DFT results

PET-OMAD-S+D3(BJ) (machine-learned potential) gives Ga2SeTe2 (Imm2) a formation energy of -0.3 eV/atom.
BEEF-vdW gives Ir2Co5Ni3 intermetallic (P3m1) (remark: doubtful: it includes the strain energy of another functional's geometry) a formation energy of 0.1 eV/atom.
OFR2 gives ZrNH (P4_222) a formation energy of -1.1 eV/atom.
DFT (r2SCAN) gives zinc tin arsenide (ZnSnAs2) (Amm2) a formation energy of -0.2 eV/atom. In the lab, ZnSnAs2 (I-42d) shows a formation enthalpy of -58.6 kJ/mol.
mBEEF gives manganese copper telluride (MnCu3Te4) (P-43m) (remark: doubtful: it includes the strain energy of another functional's geometry) a formation energy of -0.2 eV/atom.
DFT (PBEsol) gives titanium tin gallium oxide (Ti5SnGa2O2) (Amm2) a formation energy of -1.2 eV/atom.
vdW-DF-cx predicts that palladium nickel antimonide (Pd5Ni2Sb) (I4/mmm) (remark: doubtful: it includes the strain energy of another functional's geometry) has a formation energy of -0.2 eV/atom.
DFT (r2SCAN) predicts that hafnium zirconium carbide (Hf5ZrC2) (C2) has a formation energy of -0.5 eV/atom.